Q: What does PBE+D4 give for Se (selenium) (space group P3121, #152) (at 1.5 gigapascals)?
A: The min. optical phonon freq. at Γ (imag. as negative) is 135.3 cm⁻¹.